Calculated properties

When Sc3Al (space group P63/mmc) is calculated with r2SCAN, the ⟨q_Bader⟩(Al) is -2.43 e.